Calculated properties

crystal & symmetry & case & method & result \\
\hline
tetragonal GaRhV2 & I4/mmm & point defect In_Ga, 1 in 8 & r²SCAN+SOC & D(E) averaged from about 0.4 eV below to about 0.4 eV above EF 0.687 states/eV per atom \\
trigonal Cu4Sr3As4 & P-3m1 & neutral point defect V_Cu (3-fold site), 33-atom cell, from the pure elements & PBEsol & ΔEf 0.6 eV \\